{"formula": "single gas-phase pair of neutral S and Mn atoms", "case": "pair energy minus the sum of the isolated-atom energies, lowest state found", "xc": "scalar-relativistic r2SCAN", "remark": "not checked against measurements", "pair interaction energy at an interatomic distance of 1.1 Å [eV]": 38.45, "pair interaction energy at an interatomic distance of 1.2 Å [eV]": 23.82, "pair interaction energy at an interatomic distance of 1.3 Å [eV]": 14.10, "pair interaction energy at an interatomic distance of 1.4 Å [eV]": 7.477, "pair interaction energy at an interatomic distance of 1.5 Å [eV]": 2.983, "pair interaction energy at an interatomic distance of 1.6 Å [eV]": 0.011}
{"formula": "an isolated pair of neutral Se and Br atoms", "case": "lowest electronic state found, relative to the separate atoms", "xc": "scalar-relativistic LDA", "remark": "not checked against measurements", "pair interaction energy at an interatomic distance of 1.3 Å [eV]": 38.01, "pair interaction energy at an interatomic distance of 1.4 Å [eV]": 23.30, "pair interaction energy at an interatomic distance of 1.5 Å [eV]": 13.44, "pair interaction energy at an interatomic distance of 1.6 Å [eV]": 6.918, "pair interaction energy at an interatomic distance of 1.8 Å [eV]": -0.077, "pair interaction energy at an interatomic distance of 2 Å [eV]": -2.768}
{"formula": "single gas-phase pair of neutral C and Mg atoms", "case": "pair energy minus the sum of the isolated-atom energies, lowest state found", "xc": "scalar-relativistic PBE0", "remark": "not checked against measurements", "pair interaction energy at an interatomic distance of 0.07 Å [eV]": 9408.2, "pair interaction energy at an interatomic distance of 0.1 Å [eV]": 5601.8, "pair interaction energy at an interatomic distance of 0.125 Å [eV]": 3932.6, "pair interaction energy at an interatomic distance of 0.15 Å [eV]": 2896.0, "pair interaction energy at an interatomic distance of 0.2 Å [eV]": 1750.2, "pair interaction energy at an interatomic distance of 0.25 Å [eV]": 1164.9}
{"formula": "single gas-phase pair of neutral Sc and Tc atoms", "case": "pair energy minus the sum of the isolated-atom energies, lowest state found", "xc": "scalar-relativistic LDA", "remark": "not checked against measurements", "pair interaction energy at an interatomic distance of 0.25 Å [eV]": 9397.0, "pair interaction energy at an interatomic distance of 0.3 Å [eV]": 6250.5, "pair interaction energy at an interatomic distance of 0.35 Å [eV]": 4229.8, "pair interaction energy at an interatomic distance of 0.4 Å [eV]": 2931.8, "pair interaction energy at an interatomic distance of 0.45 Å [eV]": 2103.7, "pair interaction energy at an interatomic distance of 0.5 Å [eV]": 1546.3}
{"formula": "an isolated pair of neutral F and Bi atoms", "case": "lowest electronic state found, relative to the separate atoms", "xc": "scalar-relativistic PBE0", "remark": "not checked against measurements; lacks spin-orbit coupling, which matters here", "pair interaction energy at an interatomic distance of 1.5 Å [eV]": 3.378, "pair interaction energy at an interatomic distance of 1.6 Å [eV]": -0.060, "pair interaction energy at an interatomic distance of 1.8 Å [eV]": -3.173}
{"formula": "an isolated pair of neutral C and Si atoms", "case": "lowest electronic state found, relative to the separate atoms", "xc": "scalar-relativistic r2SCAN", "remark": "not checked against measurements", "pair interaction energy at an interatomic distance of 0.07 Å [eV]": 10888.9, "pair interaction energy at an interatomic distance of 0.1 Å [eV]": 6465.5, "pair interaction energy at an interatomic distance of 0.125 Å [eV]": 4543.5, "pair interaction energy at an interatomic distance of 0.15 Å [eV]": 3358.7, "pair interaction energy at an interatomic distance of 0.2 Å [eV]": 2039.4, "pair interaction energy at an interatomic distance of 0.25 Å [eV]": 1344.2}
{"formula": "single gas-phase pair of neutral Be and W atoms", "case": "pair energy minus the sum of the isolated-atom energies, lowest state found", "xc": "scalar-relativistic LDA", "remark": "not checked against measurements", "pair interaction energy at an interatomic distance of 0.45 Å [eV]": 645.6, "pair interaction energy at an interatomic distance of 0.5 Å [eV]": 470.2, "pair interaction energy at an interatomic distance of 0.6 Å [eV]": 263.8}
{"formula": "single gas-phase pair of neutral K and Pd atoms", "case": "pair energy minus the sum of the isolated-atom energies, lowest state found", "xc": "scalar-relativistic CCSD(T)", "remark": "not checked against measurements", "pair interaction energy at an interatomic distance of 0.3 Å [eV]": 6128.0, "pair interaction energy at an interatomic distance of 0.35 Å [eV]": 4174.0, "pair interaction energy at an interatomic distance of 0.4 Å [eV]": 2908.9, "pair interaction energy at an interatomic distance of 0.45 Å [eV]": 2097.2, "pair interaction energy at an interatomic distance of 0.5 Å [eV]": 1551.3, "pair interaction energy at an interatomic distance of 0.6 Å [eV]": 901.0}
{"formula": "an isolated pair of neutral Cl and Ge atoms", "case": "lowest electronic state found, relative to the separate atoms", "xc": "scalar-relativistic LDA", "remark": "not checked against measurements", "pair interaction energy at an interatomic distance of 1.8 Å [eV]": -3.329, "pair interaction energy at an interatomic distance of 2 Å [eV]": -4.714}
{"formula": "single gas-phase pair of neutral Ca and Zn atoms", "case": "pair energy minus the sum of the isolated-atom energies, lowest state found", "xc": "scalar-relativistic LDA", "remark": "not checked against measurements", "pair interaction energy at an interatomic distance of 0.5 Å [eV]": 1109.8, "pair interaction energy at an interatomic distance of 0.6 Å [eV]": 583.5, "pair interaction energy at an interatomic distance of 0.7 Å [eV]": 331.7, "pair interaction energy at an interatomic distance of 0.8 Å [eV]": 202.8, "pair interaction energy at an interatomic distance of 0.9 Å [eV]": 130.1, "pair interaction energy at an interatomic distance of 1 Å [eV]": 85.07}
{"formula": "single gas-phase pair of neutral Ti and I atoms", "case": "pair energy minus the sum of the isolated-atom energies, lowest state found", "xc": "scalar-relativistic MP2", "remark": "not checked against measurements", "pair interaction energy at an interatomic distance of 0.9 Å [eV]": 267.3, "pair interaction energy at an interatomic distance of 1 Å [eV]": 180.3, "pair interaction energy at an interatomic distance of 1.1 Å [eV]": 120.7, "pair interaction energy at an interatomic distance of 1.2 Å [eV]": 80.32, "pair interaction energy at an interatomic distance of 1.3 Å [eV]": 54.49, "pair interaction energy at an interatomic distance of 1.4 Å [eV]": 36.63}
{"formula": "an isolated pair of neutral V and Co atoms", "case": "lowest electronic state found, relative to the separate atoms", "xc": "scalar-relativistic CCSD(T)", "remark": "not checked against measurements", "pair interaction energy at an interatomic distance of 0.7 Å [eV]": 289.1, "pair interaction energy at an interatomic distance of 0.8 Å [eV]": 163.7, "pair interaction energy at an interatomic distance of 0.9 Å [eV]": 95.20, "pair interaction energy at an interatomic distance of 1 Å [eV]": 54.69, "pair interaction energy at an interatomic distance of 1.1 Å [eV]": 30.36, "pair interaction energy at an interatomic distance of 1.5 Å [eV]": 1.037}
{"formula": "an isolated pair of neutral Pt and Au atoms", "case": "lowest electronic state found, relative to the separate atoms", "xc": "scalar-relativistic Hartree-Fock", "remark": "not checked against measurements; lacks spin-orbit coupling, which matters here", "pair interaction energy at an interatomic distance of 1.2 Å [eV]": 141.4, "pair interaction energy at an interatomic distance of 1.3 Å [eV]": 92.17, "pair interaction energy at an interatomic distance of 1.4 Å [eV]": 61.20, "pair interaction energy at an interatomic distance of 1.5 Å [eV]": 40.05, "pair interaction energy at an interatomic distance of 1.6 Å [eV]": 26.11, "pair interaction energy at an interatomic distance of 1.8 Å [eV]": 10.52}
{"formula": "an isolated pair of neutral Li and Ge atoms", "case": "lowest electronic state found, relative to the separate atoms", "xc": "scalar-relativistic ωB97M-V", "remark": "not checked against measurements", "pair interaction energy at an interatomic distance of 1.3 Å [eV]": 6.857, "pair interaction energy at an interatomic distance of 1.4 Å [eV]": 4.735, "pair interaction energy at an interatomic distance of 1.5 Å [eV]": 3.149, "pair interaction energy at an interatomic distance of 1.6 Å [eV]": 1.668, "pair interaction energy at an interatomic distance of 1.8 Å [eV]": -0.203, "pair interaction energy at an interatomic distance of 2 Å [eV]": -1.127}
{"formula": "an isolated pair of neutral Ca and Sc atoms", "case": "lowest electronic state found, relative to the separate atoms", "xc": "scalar-relativistic LDA", "remark": "not checked against measurements", "pair interaction energy at an interatomic distance of 1.1 Å [eV]": 55.11, "pair interaction energy at an interatomic distance of 1.2 Å [eV]": 36.99, "pair interaction energy at an interatomic distance of 1.3 Å [eV]": 24.78, "pair interaction energy at an interatomic distance of 1.4 Å [eV]": 16.41, "pair interaction energy at an interatomic distance of 1.5 Å [eV]": 10.71, "pair interaction energy at an interatomic distance of 1.6 Å [eV]": 6.888}
{"formula": "an isolated pair of neutral Cs and Tl atoms", "case": "lowest electronic state found, relative to the separate atoms", "xc": "scalar-relativistic CCSD(T)", "remark": "not checked against measurements", "pair interaction energy at an interatomic distance of 1 Å [eV]": 388.1, "pair interaction energy at an interatomic distance of 1.1 Å [eV]": 251.3}
{"formula": "single gas-phase pair of neutral He and I atoms", "case": "pair energy minus the sum of the isolated-atom energies, lowest state found", "xc": "scalar-relativistic PBE0", "remark": "not checked against measurements", "pair interaction energy at an interatomic distance of 0.8 Å [eV]": 62.65, "pair interaction energy at an interatomic distance of 0.9 Å [eV]": 40.19, "pair interaction energy at an interatomic distance of 1 Å [eV]": 26.48, "pair interaction energy at an interatomic distance of 1.1 Å [eV]": 17.97, "pair interaction energy at an interatomic distance of 1.2 Å [eV]": 12.49, "pair interaction energy at an interatomic distance of 1.3 Å [eV]": 8.835}
{"formula": "an isolated pair of neutral O and Os atoms", "case": "lowest electronic state found, relative to the separate atoms", "xc": "scalar-relativistic LDA", "remark": "not checked against measurements; lacks spin-orbit coupling, which matters here", "pair interaction energy at an interatomic distance of 0.8 Å [eV]": 142.3, "pair interaction energy at an interatomic distance of 0.9 Å [eV]": 77.00, "pair interaction energy at an interatomic distance of 1 Å [eV]": 39.88, "pair interaction energy at an interatomic distance of 1.1 Å [eV]": 18.16, "pair interaction energy at an interatomic distance of 1.2 Å [eV]": 5.411, "pair interaction energy at an interatomic distance of 1.3 Å [eV]": -1.824}
{"formula": "single gas-phase pair of neutral H and Zn atoms", "case": "pair energy minus the sum of the isolated-atom energies, lowest state found", "xc": "scalar-relativistic LDA", "remark": "not checked against measurements", "pair interaction energy at an interatomic distance of 1.2 Å [eV]": 0.153, "pair interaction energy at an interatomic distance of 1.3 Å [eV]": -0.593, "pair interaction energy at an interatomic distance of 1.4 Å [eV]": -0.995}
{"formula": "single gas-phase pair of neutral Ru and I atoms", "case": "pair energy minus the sum of the isolated-atom energies, lowest state found", "xc": "scalar-relativistic r2SCAN", "remark": "not checked against measurements", "pair interaction energy at an interatomic distance of 0.8 Å [eV]": 651.5, "pair interaction energy at an interatomic distance of 0.9 Å [eV]": 411.5, "pair interaction energy at an interatomic distance of 1 Å [eV]": 266.8, "pair interaction energy at an interatomic distance of 1.1 Å [eV]": 174.6, "pair interaction energy at an interatomic distance of 1.2 Å [eV]": 113.7, "pair interaction energy at an interatomic distance of 1.3 Å [eV]": 73.69}
{"formula": "single gas-phase pair of neutral Ne and Ir atoms", "case": "pair energy minus the sum of the isolated-atom energies, lowest state found", "xc": "scalar-relativistic PBE0", "remark": "not checked against measurements", "pair interaction energy at an interatomic distance of 0.6 Å [eV]": 618.5, "pair interaction energy at an interatomic distance of 0.7 Å [eV]": 353.9, "pair interaction energy at an interatomic distance of 0.8 Å [eV]": 213.5}
{"formula": "an isolated pair of neutral Hf and Re atoms", "case": "lowest electronic state found, relative to the separate atoms", "xc": "scalar-relativistic LDA", "remark": "not checked against measurements; lacks spin-orbit coupling, which matters here", "pair interaction energy at an interatomic distance of 1.1 Å [eV]": 150.2, "pair interaction energy at an interatomic distance of 1.2 Å [eV]": 87.96, "pair interaction energy at an interatomic distance of 1.3 Å [eV]": 50.17, "pair interaction energy at an interatomic distance of 1.4 Å [eV]": 27.05, "pair interaction energy at an interatomic distance of 1.5 Å [eV]": 13.02, "pair interaction energy at an interatomic distance of 1.6 Å [eV]": 4.701}
{"formula": "single gas-phase pair of neutral Ca and Te atoms", "case": "pair energy minus the sum of the isolated-atom energies, lowest state found", "xc": "scalar-relativistic LDA", "remark": "not checked against measurements", "pair interaction energy at an interatomic distance of 1.2 Å [eV]": 81.07, "pair interaction energy at an interatomic distance of 1.3 Å [eV]": 54.79, "pair interaction energy at an interatomic distance of 1.4 Å [eV]": 36.81, "pair interaction energy at an interatomic distance of 1.5 Å [eV]": 24.83, "pair interaction energy at an interatomic distance of 1.6 Å [eV]": 16.63, "pair interaction energy at an interatomic distance of 1.8 Å [eV]": 6.221}
{"formula": "an isolated pair of neutral Sc and As atoms", "case": "lowest electronic state found, relative to the separate atoms", "xc": "scalar-relativistic r2SCAN", "remark": "not checked against measurements", "pair interaction energy at an interatomic distance of 0.6 Å [eV]": 676.5, "pair interaction energy at an interatomic distance of 0.7 Å [eV]": 408.7, "pair interaction energy at an interatomic distance of 0.8 Å [eV]": 261.2, "pair interaction energy at an interatomic distance of 0.9 Å [eV]": 169.6, "pair interaction energy at an interatomic distance of 1 Å [eV]": 109.8, "pair interaction energy at an interatomic distance of 1.1 Å [eV]": 70.82}
{"formula": "single gas-phase pair of neutral Mn and Sn atoms", "case": "pair energy minus the sum of the isolated-atom energies, lowest state found", "xc": "scalar-relativistic PBE0", "remark": "not checked against measurements", "pair interaction energy at an interatomic distance of 2.2 Å [eV]": -0.693, "pair interaction energy at an interatomic distance of 2.4 Å [eV]": -1.368}
{"formula": "single gas-phase pair of neutral Sc and Ga atoms", "case": "pair energy minus the sum of the isolated-atom energies, lowest state found", "xc": "scalar-relativistic PBE0", "remark": "not checked against measurements", "pair interaction energy at an interatomic distance of 1.1 Å [eV]": 63.59, "pair interaction energy at an interatomic distance of 1.2 Å [eV]": 41.51, "pair interaction energy at an interatomic distance of 1.3 Å [eV]": 27.30, "pair interaction energy at an interatomic distance of 1.4 Å [eV]": 18.13, "pair interaction energy at an interatomic distance of 1.5 Å [eV]": 12.13, "pair interaction energy at an interatomic distance of 1.6 Å [eV]": 8.154}
{"formula": "single gas-phase pair of neutral Ge and Zr atoms", "case": "pair energy minus the sum of the isolated-atom energies, lowest state found", "xc": "scalar-relativistic PBE0", "remark": "not checked against measurements", "pair interaction energy at an interatomic distance of 0.7 Å [eV]": 609.3, "pair interaction energy at an interatomic distance of 0.8 Å [eV]": 364.7, "pair interaction energy at an interatomic distance of 0.9 Å [eV]": 229.9, "pair interaction energy at an interatomic distance of 1 Å [eV]": 148.9, "pair interaction energy at an interatomic distance of 1.1 Å [eV]": 97.24, "pair interaction energy at an interatomic distance of 1.2 Å [eV]": 63.54}
{"formula": "single gas-phase pair of neutral S and Ge atoms", "case": "pair energy minus the sum of the isolated-atom energies, lowest state found", "xc": "scalar-relativistic r2SCAN", "remark": "not checked against measurements", "pair interaction energy at an interatomic distance of 1.8 Å [eV]": -4.914}
{"formula": "single gas-phase pair of neutral C and Bi atoms", "case": "pair energy minus the sum of the isolated-atom energies, lowest state found", "xc": "scalar-relativistic Hartree-Fock", "remark": "not checked against measurements", "pair interaction energy at an interatomic distance of 0.5 Å [eV]": 834.7, "pair interaction energy at an interatomic distance of 0.6 Å [eV]": 475.4, "pair interaction energy at an interatomic distance of 0.7 Å [eV]": 281.5}
{"formula": "single gas-phase pair of neutral N and Sc atoms", "case": "pair energy minus the sum of the isolated-atom energies, lowest state found", "xc": "scalar-relativistic PBE0", "remark": "not checked against measurements; the basis may hold a barely bound electron too tightly", "pair interaction energy at an interatomic distance of 0.5 Å [eV]": 386.0}
{"formula": "single gas-phase pair of neutral C and Ti atoms", "case": "pair energy minus the sum of the isolated-atom energies, lowest state found", "xc": "scalar-relativistic PBE0", "remark": "not checked against measurements", "pair interaction energy at an interatomic distance of 0.8 Å [eV]": 58.24, "pair interaction energy at an interatomic distance of 0.9 Å [eV]": 31.49, "pair interaction energy at an interatomic distance of 1 Å [eV]": 16.04, "pair interaction energy at an interatomic distance of 1.1 Å [eV]": 7.008, "pair interaction energy at an interatomic distance of 1.2 Å [eV]": 1.785, "pair interaction energy at an interatomic distance of 1.3 Å [eV]": -1.217}
{"formula": "single gas-phase pair of neutral Al and W atoms", "case": "pair energy minus the sum of the isolated-atom energies, lowest state found", "xc": "scalar-relativistic LDA", "remark": "not checked against measurements", "pair interaction energy at an interatomic distance of 0.25 Å [eV]": 9055.3, "pair interaction energy at an interatomic distance of 0.3 Å [eV]": 5746.2, "pair interaction energy at an interatomic distance of 0.35 Å [eV]": 3835.8, "pair interaction energy at an interatomic distance of 0.4 Å [eV]": 2666.6, "pair interaction energy at an interatomic distance of 0.45 Å [eV]": 1902.5, "pair interaction energy at an interatomic distance of 0.5 Å [eV]": 1376.6}